DFT-r2SCAN predicts that a vanadium-for-Al substitution in rhombohedral perovskite lanthanum aluminium oxide (lowest-energy configuration for each charge state) (remark: rough, as the host's stress is far from linear; not checked against measurements) has an algebraically smallest eigenvalue of Pij, the elastic dipole tensor, in the +2 charge state with EF at the valence-band edge (positive if the crystal expands) of 3.2 eV, an intermediate principal value of the elastic dipole tensor (positive = expansive) for charge state +2, Fermi level at the VBM of 3.2 eV and a largest elastic dipole eigenvalue at charge +2, Fermi energy at the valence-band maximum (positive if the lattice expands) of 3.5 eV.
DFT-HSE06 predicts that N on O's site next to Zr on Ga's site in beta-Ga2O3 in C2/m (in its lowest form at each charge) (remark: the pair may not be bound; not checked against measurements) has a shift of the defect formation energy on -1.5% hydrostatic volume change, q = +2, Fermi level pinned at the valence band maximum of 185 meV, a shift of the defect formation energy on +1.5% hydrostatic volume change, q = +2, Fermi level pinned at the valence band maximum of -185 meV, a strain-induced shift in formation energy under -2% in-plane biaxial strain on (001), q = +2, EF = E_VBM of 713 meV, a strain-induced shift in formation energy under +2% in-plane biaxial strain on (001), q = +2, EF = E_VBM of -481 meV, a change in defect formation energy at -1% strain under uniaxial stress along [100], charge state +2, Fermi level at the VBM of 132 meV and a change in defect formation energy at +1% strain under uniaxial stress along [100], charge state +2, Fermi level at the VBM of -124 meV.
r2SCAN+rVV10 gives tetragonal (P42/nmc) Hf0.75Zr0.25O2 with Mg on 3.12% of the cation sites and compensating vacancies on 1.56% of the O sites (stress-free, one quasi-random Hf23Zr8MgO63 cell) a mean Bader charge on Mg atoms of 1.77 e, a mean Bader charge on Hf atoms of 2.74 e, a mean Bader charge on Zr atoms of 2.70 e and a mean Bader charge on O atoms of -1.37 e.
harmonic transition-state theory on RPBE//rev-vdW-DF2 gives the reaction CH3OH* → CH3* + OH* on Ru(0001) precovered with 1.9 (Cp) per nm² (periodic surface cell of 1.59 square nanometres) a log10 of the reverse rate constant in s⁻¹ at 300 °C, per site at unit coverages of -6.1 and a log₁₀ of the reaction probability per gas-surface collision at 300 °C, without blocking by the layer of -19.0.
DFT-r2SCAN predicts that an O atom (bonded to 3 Ga; 2.92 Å from the defect) at interstitial H (charge -1; as H on metal; nearest metals Ga at 1.7 Å, Zn at 1.7 Å, Ga at 3.0 Å, Ga at 3.1 Å and Ga at 3.2 Å) in amorphous Ga-Zn oxide (Ga:Zn = 5:1) (remark: not checked against measurements; a learned potential made the glass; usually not the lowest form at this charge; includes a lasting rearrangement of the glass; without the cell's charged background, about 0.2 eV higher per unit of positive charge; with the core hole its sign may differ) has an initial-state O 1s binding energy relative to the average for oxygen in the defect-free film of -0.06 eV and an initial-state contribution to the O 1s binding energy shift, referenced to the same atom with no defect present of -0.13 eV.
DFT-r2SCAN predicts that an O atom (bonded to 3 In and 1 Ga; 3.44 Å from the defect) at interstitial H (charge +1; as a hydroxyl; nearest metals Zn at 2.4 Å, In at 2.6 Å, Zn at 2.8 Å, Ga at 3.2 Å and Ga at 3.4 Å) in a-InGaZnO (In:Ga:Zn = 3:2:1) (remark: such values missed their lab check; a learned potential made the glass) has a ¹⁷O quadrupolar coupling constant C_Q of -2.41 MHz and an electric-field-gradient (EFG) asymmetry η of 0.48.
HSE06-D3//r2SCAN+rVV10 gives adsorbed CH3F on a bare monoclinic ZrO2 (-111) surface (undissociated, 0.75 molecules/nm²) (remark: not checked against measurements) an adsorption energy E_ads (negative = exothermic) of -0.67 eV.
RPBE//rev-vdW-DF2 predicts that CoH(PF3)4* → Co(PF3)4* + H* on Si-precovered Co/Si-terminated CoSi(100) (12.8 Si/nm²) (periodic surface cell of 1.56 square nanometres) (remark: no saddle was found on the path; the reactant is unbound in this method, so this means little) has a forward barrier on the proposed reaction coordinate, measured from the adsorbed reactant of 0.58 eV.
CCSD(T)//ωB97X-D3(BJ) gives the gas-phase dissociative electron attachment e⁻ + SiMe2(OEt)2 → SiMe(OEt)2 + CH3⁻ (remark: not checked against measurements) a thermodynamic threshold energy at 0 K of 4.02 eV.
transition-state theory on r2SCAN+rVV10 gives a Mg adatom on Cu(110) (remark: this method missed its lab check on barriers) a rate constant k_hop(25 °C) per path, second easiest direction of 0.019 s⁻¹, a rate constant k_hop(100 °C) per path, second easiest direction of 16 s⁻¹, a rate constant k_hop(250 °C) per path, second easiest direction of 34000 s⁻¹ and a rate constant k_hop(400 °C) per path, second easiest direction of 2.4e+06 s⁻¹.
r2SCAN+rVV10 predicts that Ti-doped 2H-MoTe2 (P63/mmc) with 4.17% of Mo sites substituted (5.4×10²⁰ cm⁻³) (bulk layered crystal, periodic array of neutral dopants, at the undoped r2SCAN+rVV10 lattice, site symmetry mm2) (remark: not checked against measurements; another form is close in energy, and other methods may prefer it) has an average relative lattice constant change expected on relaxing the supercell of 0.083 %, a strain along the c axis if the cell were allowed to relax of -0.262 %, a linear strain transverse to c on releasing the cell constraint of 0.255 %, a doping-induced linear strain coefficient β (ε = βN) of 1.53 Å³ and a theoretical shift in band-gap energy when only the dopants' lattice strain is included of -0.020 eV.
RPBE gives In on Ge's site next to P on Ge's site in diamond-cubic Ge in Fd-3m (at the measured lattice, charge 0, C3v symmetry, local vibrational mode: the highest of 2, 2-fold degenerate) an ω_harm (64-site cell, 1 k-point) of 350 cm^-1.